Computed values

With LAK on r2SCAN geometries, we obtain for a Ga atom (bonded to 4 O at 1.83 to 1.92 Å) in am-Ga₂O₃ (pristine, quenched model 7) (remark: such values missed their lab check; a learned potential made the glass) a quadrupole coupling C_Q of ⁷¹Ga of 27.8 MHz.

With LAK on r2SCAN geometries, we obtain for a Ga atom (bonded to 5 O; 3.27 Å from the defect) at an O vacancy holding one H (charge -1; as H on metal; the missing O was bonded to 3 Ga; nearest metals Ga at 1.6 Å, Ga at 1.7 Å, Ga at 2.1 Å, Ga at 3.2 Å and Ga at 3.6 Å) in amorphous Ga-Zn oxide (Ga:Zn = 5:1) (remark: such values missed their lab check; a learned potential made the glass; metals trap two of the electrons) a quadrupole coupling C_Q of ⁷¹Ga of -15.1 MHz.

With LAK on r2SCAN geometries, we obtain for a Ga atom (bonded to 5 O; 3.31 Å from the defect) at an O vacancy (charge +2; the missing O was bonded to 3 Ga; nearest metals Ga at 2.2 Å, Ga at 2.6 Å, Ga at 2.6 Å, Ga at 3.1 Å and Ga at 3.2 Å) in amorphous In-Ga oxide (In:Ga = 1:2) (remark: such values missed their lab check; a learned potential made the glass; includes a lasting rearrangement of the glass) a quadrupole coupling C_Q of ⁷¹Ga of 13.8 MHz.

With DFT (r2SCAN), we obtain for a Ga atom (bonded to 4 O and 1 H; to 6 O without the defect; 2.14 Å from the defect) at an O vacancy holding two H (charge 0; as two H on metals; the missing O was bonded to 1 In and 2 Ga; nearest metals Ga at 2.0 Å, Ga at 2.2 Å, In at 2.7 Å, In at 3.4 Å and In at 3.6 Å) in amorphous oxide with a metal composition of In:Ga:Zn = 3:1:1 (remark: such values missed their lab check; a learned potential made the glass) a quadrupole coupling C_Q of ⁷¹Ga of 30.7 MHz and a field-gradient asymmetry η of 0.28.

With DFT (r2SCAN), we obtain for a Ga atom (bonded to 4 O; 3.49 Å from the defect) at an O vacancy holding one H (charge +1; as H on metal; the missing O was bonded to 3 In; nearest metals In at 2.0 Å, In at 2.5 Å, In at 3.2 Å, In at 3.3 Å and Ga at 3.5 Å) in amorphous oxide with a metal composition of In:Ga:Zn = 3:2:1 (remark: such values missed their lab check; a learned potential made the glass; the sign means little, as η is near 1) a quadrupole coupling C_Q of ⁷¹Ga of 15.2 MHz and a field-gradient asymmetry η of 0.94.

Calculations on a Ga atom (bonded to 4 O at 1.82 to 1.91 Å) in amorphous indium gallium oxide with an atomic In:Ga ratio of 1:5 (pristine, quenched model 5) with LAK on r2SCAN geometries (remark: such values missed their lab check; a learned potential made the glass) yield a quadrupole coupling C_Q of ⁷¹Ga of 16.3 MHz.

Calculations on a Ga atom (bonded to 5 O at 1.82 to 2.13 Å) in amorphous indium gallium oxide with an atomic In:Ga ratio of 2:1 (pristine, quenched model 8) with LAK on r2SCAN geometries (remark: such values missed their lab check; a learned potential made the glass) yield a quadrupole coupling C_Q of ⁷¹Ga of -23.3 MHz.

Calculations on a Ga atom (bonded to 4 O at 1.84 to 1.94 Å) in amorphous oxide with a metal composition of In:Ga:Zn = 2:3:1 (pristine, quenched model 5) with r2SCAN with semicore states (remark: such values missed their lab check; a learned potential made the glass) yield a quadrupole coupling C_Q of ⁷¹Ga of 24.3 MHz.

Calculations on a Ga atom (bonded to 4 O; 3.10 Å from the defect) at interstitial H (charge +1; as a hydroxyl; nearest metals Ga at 2.3 Å, Ga at 2.4 Å, Zn at 2.5 Å, Zn at 2.6 Å and Ga at 3.1 Å) in amorphous oxide with a metal composition of In:Ga:Zn = 1:4:1 with HSE06 on r2SCAN geometries (remark: such values missed their lab check; a learned potential made the glass) yield a quadrupole coupling C_Q of ⁷¹Ga of -19.3 MHz.

With LAK on r2SCAN geometries, we obtain for a Ga atom (bonded to 5 O; 2.63 Å from the defect) at an O vacancy holding one H (charge +1; as H on metal; the missing O was bonded to 2 In and 2 Ga; nearest metals Ga at 1.6 Å, In at 2.2 Å, In at 2.3 Å, Ga at 2.6 Å and Ga at 3.6 Å) in amorphous indium gallium oxide with an atomic In:Ga ratio of 1:1 (remark: such values missed their lab check; a learned potential made the glass) a quadrupole coupling C_Q of ⁷¹Ga of 23.2 MHz.

With LAK on r2SCAN geometries, we obtain for a Ga atom (bonded to 4 O at 1.79 to 1.89 Å) in amorphous oxide with a metal composition of In:Ga:Zn = 2:1:3 (pristine, quenched model 7) (remark: such values missed their lab check; a learned potential made the glass) a quadrupole coupling C_Q of ⁷¹Ga of 17.3 MHz.

Calculations on a Ga atom (bonded to 5 O; 3.73 Å from the defect) at an O vacancy (charge 0; the missing O was bonded to 1 Ga and 2 Zn; nearest metals Ga at 1.5 Å, Zn at 1.6 Å, Zn at 1.7 Å, Zn at 3.5 Å and Zn at 3.6 Å) in amorphous gallium zinc oxide with an atomic Ga:Zn ratio of 1:1 with DFT (r2SCAN) (remark: such values missed their lab check; a learned potential made the glass) yield a quadrupole coupling C_Q of ⁷¹Ga of 22.9 MHz and a field-gradient asymmetry η of 0.59.

With HSE06 on r2SCAN geometries, we obtain for a Ga atom (bonded to 5 O; 3.31 Å from the defect) at interstitial H (charge +1; as a hydroxyl; nearest metals Ga at 2.4 Å, Ga at 2.5 Å, Ga at 2.5 Å, Zn at 2.6 Å and In at 3.1 Å) in amorphous oxide with a metal composition of In:Ga:Zn = 1:3:2 (remark: such values missed their lab check; a learned potential made the glass) a quadrupole coupling C_Q of ⁷¹Ga of 9.7 MHz.

Calculations on a Ga atom (neighbours O at 1.80, 1.83 and 1.87 Å; H at 1.64 Å; nearest metal Zn at 3.12 Å; 1.64 Å from the defect) at an O vacancy holding one H (charge +1; as H on metal; the missing O was bonded to 3 In and 1 Ga; nearest metals Ga at 1.9 Å, In at 2.3 Å, In at 2.5 Å, In at 2.8 Å and In at 3.5 Å) in amorphous In-Ga-Zn oxide (In:Ga:Zn = 10:1:1) with DFT (r2SCAN) (remark: such values missed their lab check; a learned potential made the glass) yield a quadrupole coupling C_Q of ⁷¹Ga of -8.6 MHz and a field-gradient asymmetry η of 0.49.

With LAK on r2SCAN geometries, we obtain for a Ga atom (bonded to 4 O; 3.40 Å from the defect) at an O vacancy with one H 2.5 Å away (charge -1; as H on metal; the missing O was bonded to 2 In and 2 Zn; the metals nearest to the vacant site are In at 1.7 Å, Zn at 1.8 Å, In at 2.1 Å, Zn at 2.3 Å and Ga at 3.4 Å) in InGaZnO₄ in a low-density amorphous state at 5.24 g/cm³ (remark: such values missed their lab check; a learned potential made the glass; it may ionize in a larger cell; metals trap two of the electrons, and in HSE06 such forms are almost never as stable as charge +1) a quadrupole coupling C_Q of ⁷¹Ga of 24.2 MHz.